compound; symmetry; method; remark; maximum zone-center phonon frequency (no LO-TO splitting) [cm^-1]
Ba3Al2Ge2; Immm; DFT (PBEsol); without LO-TO splitting; 355